{"compound": "zircon (ZrSiO4)", "system": "P-for-Si substitution, charge -2, spin 1/2, about C1 symmetry, nucleus: O with 1 Si at 1.66 Å and 2 Zr at 2.08 to 2.31 Å, 2.87 Å from the atom with the most spin", "method": "DD-PBE0 on HSE06 geometries", "remark": "this charge is never the stable one", "isotropic ¹⁷O hyperfine constant A_iso [MHz]": -14.8, "¹⁷O dipolar hyperfine coupling T (A∥ = a_iso + 2T) [MHz]": -1.90, "spin-up minus spin-down electron count in the atom's Voronoi cell [electrons]": 0.016}
{"compound": "pristine NiAl (110) facet", "system": "N atom (bonded to 2 H and C, and to Al of the surface) of intact adsorbed EtNH2, θ = 1.08 nm⁻²", "method": "RPBE ΔSCF on r2SCAN+rVV10 geometries", "remark": "not checked against measurements", "core-level N 1s binding-energy shift (relative to N bonded to 2 H and C in gaseous EtNH2, after adding the adsorbate-free surface's work function) [eV]": 0.02}
{"compound": "bare tetragonal SrTiO3(001), SrO-ended", "system": "ordered monolayer of the phosphonic acid C4H11O3P (R-PO(OH)2 → RPO3H* + H*, R = butyl, H* on a surface anion), areal density 2.2 nm⁻², 2-molecule supercell", "method": "r2SCAN+rVV10 on rev-vdW-DF2 geometries", "remark": "this kind of calculation missed its lab check; such changes were mostly too negative; protons moved, so the layer isn't quite the equation's product; includes a rearrangement of the surface", "surface-dipole contribution to the work function change on coating (vacuum-level step, no band bending) [eV]": 2.04}
{"compound": "Σ51 (551)[1-10] symmetric tilt grain boundary in fcc Cu", "system": "tension normal to the boundary at 0 K, lateral lattice fixed, 48-site bicrystal, minimum width 2.5 Å, boundary spacing 12 Å, 450 eV cutoff", "method": "r²SCAN", "remark": "a rearranged structure's, as its atoms slid first", "average transverse stress at the maximum normal stress, tensile positive [GPa]": 16.6, "tangential stress on the boundary plane at the peak normal stress [GPa]": 0.0}
{"compound": "gas-phase oxidative addition Rh(EtCp)(CO) + CH3CH2I → Rh(C2H5)(EtCp)I(CO)", "method": "transition-state theory with Eckart tunneling on ωB97M-V//ωB97X-D3(BJ)", "remark": "this method missed its lab check on rates; overstated, as the saddle lies below the reactants; may be far slower at low pressure; backside and radical paths weren't searched", "high-pressure-limit log₁₀(reaction efficiency per collision) at 100 °C": -4.9, "high-pressure-limit log₁₀(reaction efficiency per collision) at 200 °C": -5.2, "high-pressure-limit log₁₀(reaction efficiency per collision) at 300 °C": -5.4, "high-pressure-limit log₁₀(reaction efficiency per collision) at 400 °C": -5.6}
{"compound": "(110) surface of RuAl with 4.0 terrace F per nm²", "system": "etch step *RuF2 + *F → RuF3(g) (the Ru is an adatom, and takes F from the terrace), surface unit cell of 1.00 nm²", "method": "r2SCAN+rVV10", "remark": "not checked against measurements; r2SCAN+rVV10's magnetism here may be an artefact", "ΔE_rxn with the product adsorbed in its lowest-energy form found [eV]": 0.21}
{"compound": "reaction Pt(CH3)3(Cp)* → Pt(cyclo[CCHCHCHCH])(CH3)3* + H* on Si-terminated PtSi(011) (axes b < a < c) precovered with 3.8 CH3 per nm²", "system": "1.58 nm² surface supercell", "method": "optB88-vdW//rev-vdW-DF2", "remark": "the same calculation in rev-vdW-DF2 missed its lab check on clean surfaces' barriers; it binds differently on the clean surface", "ETS(covered) − ETS(clean), both relative to the gas phase [eV]": -0.40}
{"compound": "α-cristobalite SiO2(101) surface with 4.9 single silanol groups per nm²", "system": "O atom (in C5H5FeO3; bonded to 2 O) of the adsorbed product of the step O-Fe(C5H5)* + O3 → O-Fe(C5H5O3)* (earlier: FeCp2 binds at O-H and loses Cp as CpH), θ = 0.61 nm⁻²", "method": "PBEsol ΔSCF on r2SCAN+rVV10 geometries", "remark": "its lab check passed, but had no case like this; the product may have lower forms; less sure, as electrons probably drifted into a level that the hole pulls down", "O 1s core-level binding energy (CLBE, from the surface's pre-adsorption vacuum level, aligned to one measured peak) [eV]": 540.39, "O 1s binding energy shift relative to the substrate peak [eV]": 2.44}
{"compound": "thermal ALD of TaN on N-terminated ε-TaN(10-11) from Ta(CH3)3Cl2, then N2H4", "system": "doses: 10 Pa for 2 s then 100 Pa for 10 s, with 5 s purges", "method": "a mean-field microkinetic model on rev-vdW-DF2 (worse than guessing on published processes)", "remark": "this model missed its lab check; the model lacks some of a nitride's states, so a lack of growth may be false; growth from the precursor alone may be false; the model has no sink for the precursor's carbon, so any that stays limits growth; by-products leave only because the model's crowding weakens their binding; self-limited growth, with solid C favoured; the amount may depend on the film's assumed reach", "net per-cycle N growth at 300 °C [atoms/nm²]": 0.40, "net per-cycle Ta growth at 300 °C [atoms/nm²]": 0.33, "net per-cycle N growth at 400 °C [atoms/nm²]": 1.7, "net per-cycle Ta growth at 400 °C [atoms/nm²]": 1.5}
{"compound": "amorphous GaZnO_x (Ga/Zn = 1/1)", "system": "Zn atom (bonded to 4 O; 3.92 Å from the defect) at an O vacancy holding one H (charge -1; as H on metal; the missing O was bonded to 1 Ga and 3 Zn; nearest metals Zn at 1.7 Å, Zn at 1.9 Å, Ga at 2.2 Å, Zn at 2.6 Å and Ga at 3.2 Å)", "method": "LAK on r2SCAN geometries", "remark": "such values missed their lab check; a learned potential made the glass; metals trap two of the electrons", "⁶⁷Zn NMR quadrupolar coupling parameter C_Q [MHz]": 29.4}
{"compound": "elemental phosphorus", "space_group": "Cmce", "system": "A17 structure with a shortest and b longest, sheared along [101] on (010), other stresses relaxed", "method": "r2SCAN+rVV10", "gap between the layers (at 14% shear strain) [Å]": 3.286, "gap between the layers (at 15.8% shear strain) [Å]": 3.305, "gap between the layers (at 17.5% shear strain) [Å]": 3.323}
{"compound": "nitrogen adatom on germanium (111) whose top-layer atoms each carry one hydrogen atom", "system": "θ = 0.80 nm⁻²", "method": "rev-vdW-DF2//r2SCAN+rVV10", "remark": "not checked against measurements; at best metastable, as a reacted form is lower in r2SCAN+rVV10; a bond of the surface opens", "binding energy to the surface (negative if bound) [eV]": -2.84, "adsorption energy relative to ½ N2 [eV]": 2.32}
{"compound": "Y-doped polar orthorhombic HfO2 (Pca2₁) with Y on 6.25% of cation sites and charge-compensating vacancies on 1.56% of O sites", "system": "(111) film, +1% biaxial strain, Hf30Y2O63 SQS cell, homogeneous polarization switching via Pbcm with O crossing the cation planes", "method": "LDA", "remark": "the same calculation in r2SCAN+rVV10 missed its lab check; real films switch at far lower fields", "intrinsic Ec from the steepest slope of the path (forward) [MV/cm]": 20.7, "intrinsic coercive field from the maximum slope of the switching path, backward [MV/cm]": 19.7}
{"compound": "zinc blende boron nitride", "system": "O–vacancy complex (O_N–Vac_B), charge +1, spin 3/2, about C3v symmetry, nucleus: B with 4 N at 1.56 Å, 3.82 Å from the atom with the most spin, mean of 6 alike", "method": "HSE06", "remark": "a state with opposed spins is lower; not HSE06's ground state", "CQ(¹¹B) [MHz]": 0.08, "spin-up minus spin-down electron count in the atom's Voronoi cell [electrons]": 0.005, "s-orbital spin population in the atom's PAW sphere [electrons]": 0.001, "net p-electron spin within the atom's projector augmented-wave sphere [electrons]": 0.004}
{"compound": "gaseous MoF2Cl3", "system": "name: trichlorodifluoromolybdenum", "method": "G0W0@ωB97X-D3(BJ)//ωB97X-D3(BJ)", "remark": "not checked against measurements", "negative of the energy of occupied level 19 relative to vacuum, counted from the highest, degenerate levels grouped [eV]": 37.2}
{"compound": "gallium(III) nitride", "system": "Ca–Si complex (Ca_Ga–Si_Ga), total spin moment of 1 μB in the +1 charge state and 0 μB in the 0 charge state", "method": "HISS", "remark": "such values missed their lab check", "vertical photoluminescence energy for electron capture at charge +1 [eV]": 2.72, "vertical hole photoionization energy of the defect in charge state +1 [eV]": 1.34}
{"compound": "amorphous GaZnO_x (Ga/Zn = 1/5)", "system": "O atom (neighbours Ga at 1.83 Å (which has 4 O), Zn at 2.04 Å (4 O), Zn at 2.08 Å (4 O), Zn at 2.23 Å (5 O); 3.88 Å from the defect) at an O vacancy (charge +2; the missing O was bonded to 4 Zn; nearest metals Zn at 1.6 Å, Zn at 1.9 Å, Zn at 2.2 Å, Zn at 2.5 Å and Zn at 3.1 Å)", "method": "r2SCAN ΔSCF", "remark": "not checked against measurements; a learned potential made the glass; includes a lasting rearrangement of the glass; without the cell's charged background, about 0.2 eV higher per unit of positive charge", "XPS chemical shift ΔEb of the O 1s level relative to its mean in the defect-free film [eV]": -0.10}
{"compound": "gas-phase dissociative ionization e⁻ + BMe2(CH2SiMe3) → BMe2⁺ + CH2SiMe3 + 2 e⁻", "method": "PBE0-D3(BJ)//ωB97X-D3(BJ)", "remark": "not checked against measurements", "0 K thermochemical threshold energy [eV]": 10.45}
{"compound": "4H-carborundum", "system": "Mg-for-Si substitution, 4H polytype, charge 0, C3v symmetry, local vibrational mode: the 2nd highest of 3, mostly of atoms other than the defect's Mg, 2-fold degenerate, in a phonon gap", "method": "r²SCAN", "remark": "its lab check passed, but had no case like this", "Δω_harm (²⁴Mg → ²⁶Mg at the defect Mg) [1/cm]": -1.0}
{"compound": "adsorbate-free ZrN(100)", "system": "ordered monolayer of the carboxylic acid C9H18O2 (R-COOH → RCOO* + ½ H2, R = octyl), areal density 3.18 nm⁻², 1-molecule supercell", "method": "rev-vdW-DF2", "remark": "this kind of calculation missed its lab check; such changes were mostly too negative", "work function shift ΔΦ on coating [eV]": 0.08}
{"compound": "hydroxylated monoclinic HfO2(001) surface (7.6 bridging OH/nm²)", "system": "surface Hf atom (bonded to 6 O, and to N of the adsorbate; 1.1 Å below the adsorbate-free surface's top heavy atom) beside reacted Sn(NMe2)4 (turned into C8H25N4Sn (with H from the slab, on Hf and O)), θ = 0.95 nm⁻²", "method": "HSE06 ΔSCF on r2SCAN+rVV10 geometries", "remark": "its lab check passed, but had no case like this; other products may be lower; less sure for a transition metal in a compound", "Hf 4f7/2 binding energy shift relative to the substrate peak [eV]": 0.09}
{"compound": "bare GaAs(110)", "system": "etch step (*AsH)(*Br)2GaBr → the surface without it + GaBr3(g) (GaBr3 leaving; once the site has reacted with 3 HBr), 1.35 nm² cell", "method": "HSE06-D3(BJ)//r2SCAN+rVV10", "remark": "not checked against measurements; no saddle was found", "kinetic barrier [eV]": 1.72}
{"compound": "AlN", "space_group": "P63mc", "system": "ordered alloy with Sb on 1 of 8 N sites, wurtzite structure, neutral Al8N7Sb cell of symmetry P3m1, in shear on (10-10) along [-12-10], other stresses relaxed", "method": "r²SCAN", "Al-N bond length (most elongated bond of this type) under a shear strain of 17.5% [Å]": 2.189, "Al-N bond length (most elongated bond of this type) under a shear strain of 19.2% [Å]": 2.267, "Al-N bond length (most elongated bond of this type) under a shear strain of 20.1% [Å]": 2.332}
{"compound": "reactant complex of the gas-phase ligand exchange Sc(acac)3 + AlH3 → ScH(acac)2 + AlH2(acac)", "system": "singlet; acac: acetylacetonate", "method": "ωB97X-D3(BJ)", "interatomic distance R(Sc-O) for the bond cleaved during the reaction [Å]": 2.11, "MBO(Sc–O) for the bond broken during the reaction": 0.69, "interatomic distance R(Al-H) for the bond cleaved during the reaction [Å]": 1.59, "MBO(Al–H) for the bond broken during the reaction": 0.93, "Sc-H bond distance (bond that forms during the reaction) [Å]": 3.23, "MBO of the Sc–H bond that forms in the reaction": 0.03}